Calculated properties

N2O* → NO* + N* on Ru(0001) already carrying 4.9 × 10¹⁴ C2H5/cm², cell cross-section 1.02 nm^2
functional: harmonic transition-state theory on rev-vdW-DF2
remark: this method missed its lab check on clean surfaces' barriers; the layer has a lower arrangement that the search missed; the layer rearranges into a higher form than its reference, and a lower one may exist; the search may have missed a lower arrangement of the layer; any barrier to entering the layer is left out
log10 of the reaction probability per collision from the gas (300 °C, if the layer doesn't block it): 0.0

reaction Rh(CH2CHCHCH2)(Cp)* → Rh(CH2CHCCH2)(Cp)* + H* on Rh(111) precovered with 5.7 NH per nm², cell cross-section 1.57 nm^2
functional: harmonic transition-state theory on rev-vdW-DF2
remark: this method missed its lab check on clean surfaces' barriers; may be too fast, as any rise to the separated fragments isn't counted
log10 of the reaction probability per collision from the gas (300 °C, if the layer doesn't block it): -6.3

the reaction Zn(C2H5)2* → Zn(C2H5)* + C2H5* on Ir(111) precovered with 3.1 acac per nm², 1.61 nm² cell, acac: acetylacetonate
functional: harmonic transition-state theory on rev-vdW-DF2
remark: this method missed its lab check on clean surfaces' barriers; the layer has a lower arrangement that the search missed; the layer rearranges into a higher form than its reference, and a lower one may exist; the search may have missed a lower arrangement of the layer; getting through the layer probably has a higher barrier; may be too fast, as any rise to the separated fragments isn't counted
log10 of the reaction probability per collision from the gas (300 °C, if the layer doesn't block it): -7.3

dissociation of adsorbed HCOOH into adsorbed CHOH and O on Cl-precovered Mo(321) (7.2 Cl atoms per nm²), cell cross-section 1.11 nm^2
functional: harmonic transition-state theory on optB88-vdW//rev-vdW-DF2
remark: the same calculation in rev-vdW-DF2 missed its lab check on clean surfaces' barriers; the layer rearranges into a higher form than its reference, and a lower one may exist; any barrier to entering the layer is left out
log10 of the reaction probability per collision from the gas (300 °C, if the layer doesn't block it): 0.0